## polar Pca2₁ orthorhombic HfO2, (101) film, ε_biax = -1%, homogeneous ferroelectric switching, layer-swapping path (polar to spacer, spacer to polar)
HSE06 on r²SCAN+rVV10 geometries results
remark: not checked against measurements; may be too low, as this method's own top may lie elsewhere
switching barrier: 31.4 meV per formula unit

## HfO2:Si (Pca2₁, Si on 6.25% of cation sites), uniform switching through the tetragonal structure, (111) film, ε_biax = +1%, one quasirandom Hf30Si2O64 cell
HSE06 on r²SCAN+rVV10 geometries results
remark: not checked against measurements; the path passes a structure below both polar states; the tetragonal structure is distorted
switching barrier: 12.6 meV per formula unit

## vacancy-compensated Mg-doped Pca2₁ ZrO2, Mg on 3.12% of cation sites and vacancies on 1.56% of O sites, (111)-oriented film at -2% epitaxial strain, biaxial, one Zr31MgO63 special quasirandom structure, uniform switching through the Pbcm phase, oxygen ions passing through the cation planes
r²SCAN+rVV10 results
remark: not checked against measurements
switching barrier: 111.5 meV per formula unit
energy of the reversed state relative to the start, with the dopants left in place: 0.1 meV per formula unit
spontaneous polarization (half the charge switched along c): 64.1 μC/cm²
spontaneous polarization (normal to the film): 38.3 μC/cm²

## wurtzite Al0.75Sc0.25N with Ca on 2.08% of the cation sites and Hf on 2.08% of the cation sites, stress-free, one quasi-random Al34Sc12HfCaN48 cell, uniform polarization reversal through the layered hexagonal structure
LDA results
remark: not checked against measurements
switching barrier: 77.0 meV per formula unit
energy of the reversed state relative to the start, with the dopants left in place: 9.5 meV per formula unit
spontaneous polarization (half the charge switched along c): 113.8 μC/cm²

## wurtzite GaN doped with Ti (12.5% of cation sites), charge-compensated by cation vacancies (4.17% of cation sites), zero stress, single Ga40Ti6N48 SQS, lowest-energy unconstrained switching path found, 48 f.u. reversed
PBEsol results
remark: not checked against measurements
switching barrier: 100.2 meV per formula unit

## vacancy-compensated Ca-doped Pca2₁ ZrO2, Ca on 3.12% of cation sites and vacancies on 1.56% of O sites, (001) thin film, 0% epitaxial strain, one Zr31CaO63 SQS supercell, lowest unconstrained path found for ferroelectric switching of 32 f.u.
r2SCAN results
remark: not checked against measurements
switching barrier: 28.3 meV per formula unit

## HfO2 in the polar orthorhombic Pca2_1 structure doped with Sn at 6.25% of cation sites and containing uncompensated O vacancies at 1.56% of O sites, zero stress, one Hf30Sn2O63 SQS supercell, coherent switching, oxygen moving across the cation planes, Pbcm pathway
LDA results
remark: not checked against measurements
switching barrier: 152.5 meV per formula unit
energy of the reversed state relative to the start, with the dopants left in place: 0.0 meV per formula unit
spontaneous polarization (half the charge switched along c): 67.3 μC/cm²

## polar orthorhombic (Pca21) Hf0.5Zr0.5O2 with Gd on 6.25% of the cation sites, Si on 3.12% of the cation sites and compensating vacancies on 1.56% of the O sites, stress-free, one quasi-random Zr15Hf14Gd2SiO63 cell, uniform polarization reversal with the polar and spacer layers swapping roles
PBEsol results
remark: not checked against measurements; includes an atom's hop to another site
switching barrier: 30.2 meV per formula unit
energy of the reversed state relative to the start, with the dopants left in place: 19.4 meV per formula unit
spontaneous polarization (half the charge switched along c): 43.7 μC/cm²

## lanthanum-doped wurtzite GaN (8.33% of cation sites), (0001) thin film, +1% epitaxial strain, one Ga44La4N48 SQS supercell, lowest unconstrained path found for ferroelectric switching of 48 f.u.
r²SCAN+rVV10 results
remark: not checked against measurements
switching barrier: 86.3 meV per formula unit

## vacancy-compensated Gd-doped Pca2₁ Hf0.5Zr0.5O2, Gd on 6.25% of cation sites and vacancies on 1.56% of O sites, ε = 0% (biaxial), (001) film, Hf15Zr15Gd2O63 SQS supercell, uniform P reversal, spacer and polar layers trading places
r²SCAN+rVV10 results
remark: not checked against measurements
switching barrier: 50.6 meV per formula unit
energy of the reversed state relative to the start, with the dopants left in place: 19.5 meV per formula unit
spontaneous polarization (half the charge switched along c): 48.5 μC/cm²

## polar orthorhombic (Pca21) HfO2 with La on 6.25% of the cation sites, Y on 6.25% of the cation sites and compensating vacancies on 3.12% of the O sites, stress-free, one quasi-random Hf28La2Y2O62 cell, lowest unconstrained path found for polarization reversal in 32 formula units
HSE06 on r²SCAN+rVV10 geometries results
remark: not checked against measurements
switching barrier: 9.6 meV per formula unit

## scandium-doped wurtzite GaN (16.7% of cation sites), (0001) thin film, +2% epitaxial strain, one Ga40Sc8N48 SQS supercell, lowest unconstrained path found for ferroelectric switching of 48 f.u.
PBEsol results
remark: not checked against measurements
switching barrier: 85.8 meV per formula unit

## vacancy-compensated Bi-doped Pca2₁ Hf0.5Zr0.5O2, Bi on 12.5% of cation sites and vacancies on 3.12% of O sites, zero pressure, single Hf14Zr14Bi4O62 SQS realization, uniform (no nucleation or domain walls) switching through the tetragonal phase
HSE06 on r²SCAN+rVV10 geometries results
remark: not checked against measurements
switching barrier: 53.6 meV per formula unit

## polar Pca2₁ orthorhombic Hf0.5Zr0.5O2, zero stress, single Hf16Zr16O64 SQS, lowest-energy unconstrained switching path found, 32 f.u. reversed
HSE06 on r²SCAN+rVV10 geometries results
remark: not checked against measurements
switching barrier: 67.8 meV per formula unit

## wurtzite Ga0.75Sc0.25N with Gd on 16.7% of the cation sites, stress-free, one quasi-random Ga28Sc12Gd8N48 cell, uniform polarization reversal through the layered hexagonal structure
r²SCAN+rVV10 results
remark: not checked against measurements
switching barrier: 181.2 meV per formula unit
energy of the reversed state relative to the start, with the dopants left in place: -4.6 meV per formula unit

## vacancy-compensated Y-doped Pca2₁ Hf0.5Zr0.5O2, Y on 6.25% of cation sites and vacancies on 1.56% of O sites, (001) thin film, +2% epitaxial strain, one Hf15Zr15Y2O63 SQS supercell, lowest unconstrained path found for ferroelectric switching of 32 f.u.
LDA results
remark: not checked against measurements; the path passes a structure below both polar states; may be too low; its saddle is one of uniform reversal
switching barrier: 17.0 meV per formula unit

## polar orthorhombic (Pca21) HfO2 with Sr on 3.12% of the cation sites and compensating vacancies on 1.56% of the O sites, (111) film at -2% biaxial strain, one quasi-random Hf31SrO63 cell, uniform polarization reversal with the polar and spacer layers swapping roles
HSE06 on r²SCAN+rVV10 geometries results
remark: not checked against measurements
switching barrier: 49.5 meV per formula unit

## Hf0.5Zr0.5O2 (polar orthorhombic, Pca2_1) co-doped with Al on 6.25% and Ge on 3.12% of cation sites, with charge-compensating vacancies on 1.56% of the O sublattice, zero stress, one Zr15Hf14Al2GeO63 SQS supercell, coherent switching, oxygen moving across the cation planes, Pbcm pathway
HSE06 on r²SCAN+rVV10 geometries results
remark: not checked against measurements
switching barrier: 193.1 meV per formula unit

## polar orthorhombic (Pca21) Hf0.5Zr0.5O2 with La on 6.25% of the cation sites, Al on 6.25% of the cation sites and compensating vacancies on 3.12% of the O sites, stress-free, one quasi-random Hf14Zr14La2Al2O62 cell, uniform polarization reversal with the polar and spacer layers swapping roles
LDA results
remark: not checked against measurements; the polar phase is strongly distorted; includes an atom's hop to another site
switching barrier: 18.1 meV per formula unit
energy of the reversed state relative to the start, with the dopants left in place: 8.6 meV per formula unit
spontaneous polarization (half the charge switched along c): 42.3 μC/cm²

## scandium-doped wurtzite AlN (20.8% of cation sites), fully relaxed, one Al38Sc10N48 SQS, uniform switching through the layered hexagonal (P6_3/mmc) structure
r²SCAN+rVV10 results
remark: not checked against measurements
switching barrier: 139.7 meV per formula unit
energy of the reversed state relative to the start, with the dopants left in place: 2.2 meV per formula unit

## lutetium-doped wurtzite AlN (16.7% of cation sites), biaxially strained (-1%) (0001) film, single Al40Lu8N48 SQS, coherent polarization reversal through the layered hexagonal phase
r²SCAN+rVV10 results
remark: not checked against measurements
switching barrier: 456.0 meV per formula unit
energy of the reversed state relative to the start, with the dopants left in place: 3.6 meV per formula unit
spontaneous polarization (half the charge switched along c): 127.3 μC/cm²

## wurtzite GaN doped with Hf (18.8% of cation sites), charge-compensated by cation vacancies (6.25% of cation sites), fully relaxed, one Ga36Hf9N48 SQS, uniform switching through the layered hexagonal (P6_3/mmc) structure
HSE06 on r²SCAN+rVV10 geometries results
remark: not checked against measurements
switching barrier: 239.7 meV per formula unit

## vacancy-compensated Ba-doped Pca2₁ HfO2, Ba on 9.38% of cation sites and vacancies on 4.69% of O sites, zero pressure, single Hf29Ba3O61 SQS realization, uniform (no nucleation or domain walls) switching through the tetragonal phase
r2SCAN results
remark: not checked against measurements; a more distorted form of the stress-free polar phase is lower; the tetragonal structure is no minimum here, so the path may pass by others
switching barrier: 64.6 meV per formula unit
energy of the reversed state relative to the start, with the dopants left in place: 52.9 meV per formula unit
spontaneous polarization (half the charge switched along c): 38.1 μC/cm²

## wurtzite Al0.67Sc0.33N with Be on 8.33% of the cation sites and O on 8.33% of the anion sites, zero stress, single Al28Sc16Be4N44O4 SQS, lowest-energy unconstrained switching path found, 48 f.u. reversed
r2SCAN results
remark: not checked against measurements
switching barrier: 48.7 meV per formula unit

## polar orthorhombic (Pca21) HfO2 with Sr on 6.25% of the cation sites and compensating vacancies on 3.12% of the O sites, with the dopants filling adjacent cation planes in turn, normal to the polar phase's b axis, zero stress, Hf30Sr2O62 supercell, homogeneous switching via Pbcm with O atoms crossing the cation planes
LDA results
remark: not checked against measurements
switching barrier: 175.9 meV per formula unit
energy of the reversed state relative to the start, with the dopants left in place: -0.2 meV per formula unit
spontaneous polarization (half the charge switched along c): 64.2 μC/cm²

## Pca2₁ HfO2 with Gd on 12.5% and Ta on 12.5% of the cation sites, zero stress, single Hf24Gd4Ta4O64 SQS, lowest-energy unconstrained switching path found, 32 f.u. reversed
r2SCAN results
remark: not checked against measurements
switching barrier: 27.6 meV per formula unit

## HfO2 in the polar orthorhombic phase (space group Pca2_1, No. 29) with uncompensated V_O on 3.12% of O sites, zero stress, Hf32O62 supercell, homogeneous switching via Pbcm with O atoms crossing the cation planes
PBEsol results
remark: not checked against measurements
switching barrier: 146.9 meV per formula unit
energy of the reversed state relative to the start, with the dopants left in place: 0.0 meV per formula unit
spontaneous polarization (half the charge switched along c): 66.5 μC/cm²

## ZrO2 (polar orthorhombic, Pca2_1) co-doped with La on 6.25% and Ti on 3.12% of cation sites, with charge-compensating vacancies on 1.56% of the O sublattice, zero stress, one Zr29La2TiO63 SQS supercell, coherent switching, oxygen moving across the cation planes, Pbcm pathway
PBEsol results
remark: not checked against measurements
switching barrier: 121.1 meV per formula unit
energy of the reversed state relative to the start, with the dopants left in place: 5.1 meV per formula unit
spontaneous polarization (half the charge switched along c): 66.5 μC/cm²

## Pca2₁ ZrO2 with Y on 12.5% and Nb on 12.5% of the cation sites, zero stress, single Zr24Y4Nb4O64 SQS, lowest-energy unconstrained switching path found, 32 f.u. reversed
PBEsol results
remark: not checked against measurements
switching barrier: 15.9 meV per formula unit

## wurtzite GaN with Sc on 33.3% of the cation sites, with the dopants filling adjacent basal planes in turn, stress-free, Ga32Sc16N48 cell, lowest unconstrained path found for polarization reversal in 48 formula units
r²SCAN+rVV10 results
remark: not checked against measurements
switching barrier: 78.3 meV per formula unit

## vacancy-compensated Gd-doped Pca2₁ ZrO2, Gd on 6.25% of cation sites and vacancies on 1.56% of O sites, uniform switching through the tetragonal structure, (001) film, ε_biax = +1%, one quasirandom Zr30Gd2O63 cell
HSE06 on r²SCAN+rVV10 geometries results
remark: not checked against measurements
switching barrier: 25.3 meV per formula unit

## Pca2₁ Hf0.5Zr0.5O2 with Lu on 12.5% and Nb on 12.5% of the cation sites, zero pressure, single Hf12Zr12Lu4Nb4O64 SQS realization, uniform (no nucleation or domain walls) switching through the tetragonal phase
r2SCAN results
remark: not checked against measurements
switching barrier: 40.9 meV per formula unit
energy of the reversed state relative to the start, with the dopants left in place: -3.0 meV per formula unit
spontaneous polarization (half the charge switched along c): 51.6 μC/cm²